Calculated properties

crystal & space group & case & experimental value & method & remark & result \\
\hline
(1 0 0) orthorhombic As1 Bi1 Ca2 Cd1 surface & Cmc2$_1$ & 6.7 Å film & - & DFT-PBEsol & doubtful: the gap is so narrow that the bands may be crossed or inverted & calculated VBM–CBM gap 0.07 eV \\
(0 1 0) monoclinic Ba6 Ir1 O2 surface & C2/m & 8.7 Å film & - & DFT-PBEsol & - & E$_{surf}$ 0.38 J/m² \\
(0 1 0) orthorhombic Ba1 Se1 Te1 surface & Imm2 & 11.0 Å film & - & DFT-PBEsol & - & workfunction 4.33 eV \\
Sc2NiIn & P4/mmm & - & - & DFT (LDA) & doubtful: it includes the strain energy of another functional's geometry & E$_{form}$ -0.52 eV atom⁻¹ \\
monoclinic Ge3 S1 Sn2 Te4 & Cm & - & - & DFT-PBEsol & - & cell volume per atom 26.6 Å³/atom \\
LaPt2Zn2 & I4/mmm & - & - & DFT-r2SCAN & - & a 4.049 Å; length of lattice vector c 11.85 Å; calculated density 11.28 g/cm^3; nearest-neighbor distance averaged over all atoms 2.699 Å; minimum nearest-neighbour distance 2.581 Å \\
(0 1 0) monoclinic Ca3 Ge4 Ir2 surface & C2/m & 8.6 Å film & - & r2SCAN+SOC & - & workfunction 4.02 eV \\
(1 0 0) monoclinic Si4 Ti1 W1 surface & C2/m & 13.6 Å film & - & DFT-PBEsol & - & mean density of states in a window of roughly ±0.2 eV centred on E$_F$ 0.523 states/eV per atom \\
Ga2AlP3 & P-4m2 & neutral Ga vacancy (site 2 of 3), 48-atom cell & - & DFT-r2SCAN & - & mean outward relaxation of the nearest neighbours around the defect 0.029 Å; max. displacement of host atoms 0.092 Å \\
monoclinic O4 Pd1 Tc1 & P2$_1$/c & - & - & DFT-PBEsol & - & cell volume per atom 10.8 Å³/atom \\
cubic silica & Im$\bar{3}$m & - & SiO2 (hexagonal, P3121): band gap 8.9 eV (direct) & DFT-PBEsol & - & calculated widest gap in the density of states around E$_F$ 5.528 eV; calculated highest occupied to lowest unoccupied eigenvalue gap 5.528 eV \\
rhombohedral Bi1 Ge3 Sc8 Te4 & R$\bar{3}$m & substitutional silicon impurity at the germanium site (SiGe), 1 in 6 & - & DFT-PBEsol & - & mean density of states in a window of roughly ±0.4 eV centred on E$_F$ 0.280 states/eV per atom \\
cubic Mn4 V1 Zr1 & F$\bar{4}$3m & neutral vacant zirconium site (Va$_{\mathrm{Zr}}$), 24-atom cell, from the pure elements & - & DFT-r2SCAN & doubtful: it includes the strain energy of another functional's geometry & ΔE$_f$ 3.81 eV \\
tetragonal Au1 Co2 S4 & I4$_1$/amd & neutral vacant sulfur site (VS), 28-atom cell, from the pure elements & - & DFT-PBEsol & - & ΔE$_f$ 2.14 eV \\
cubic N1 Ni6 Pd2 & Fm$\bar{3}$m & - & - & DFT (LDA) & doubtful: it includes the strain energy of another functional's geometry & E$_{form}$ -0.03 eV atom⁻¹ \\
rhombohedral Ag2 Ni1 O2 & R$\bar{3}$m & substitutional nitrogen impurity at the oxygen site (NO), 7.14% N & - & DFT-HSE06 & doubtful & net spin magnetisation per cell 4.814 μ_B \\
CePdCd & P-62m & (10-10) surface, 13.1 Å film & - & DFT-PBEsol & doubtful & mean density of states in a window of roughly ±0.2 eV centred on E$_F$ 2.893 states/eV per atom; DOS spin polarization near E$_F$ 63.40 % \\
monoclinic F2 O3 Sr4 & C2/m & - & - & DFT (LDA) & doubtful: it includes the strain energy of another functional's geometry & E$_{form}$ -3.49 eV atom⁻¹ \\
(1 1 0) tetragonal Fe6 Ni2 Pd1 Pt1 surface & P4mm & 3.7 Å film & - & AM05 & - & mean density of states in a window of roughly ±0.2 eV centred on E$_F$ 1.073 states/eV per atom; DOS spin polarization near E$_F$ -61.70 %; maximum atom-resolved spin moment 3.217 μ_B \\
(1 1 0) monoclinic Co2 Ir3 W1 surface & C2/m & 10.1 Å film & - & DFT-r2SCAN & - & magnetic moment per atom 0.69 μB/atom \\
orthorhombic S8 Ta1 V2 W1 & Pmm2 & substitutional aluminum impurity at the vanadium site (Al$_{\mathrm{V}}$) (site 1 of 2), 1 in 4 & - & rVV10 & doubtful & net spin magnetisation per cell 0.554 μ_B \\
tetragonal Nb1 Sb1 Ti2 & P4/mmm & - & - & DFT (LDA) & - & mean density of states in a window of roughly ±0.2 eV centred on E$_F$ 0.819 states/eV per atom; average Fermi velocity 3.071 10⁵ m/s \\
tetragonal B1 Bi2 Sc4 & I4/mmm & - & - & DFT-r2SCAN & - & cell volume per atom 22.9 Å³/atom \\
tetragonal Cu1 Pd9 Pt2 & P4/mmm & - & - & PET-MAD-S 1.6 (machine-learned potential) & - & Voigt–Reuss–Hill shear modulus 48.41 GPa; polycrystalline Young's modulus (Hill) 133.4 GPa; second-order elastic constant C$_{11}$ 218.3 GPa; second-order elastic constant C$_{12}$ 163.8 GPa; second-order elastic constant C$_{13}$ 162.8 GPa; second-order elastic constant C$_{33}$ 223.4 GPa \\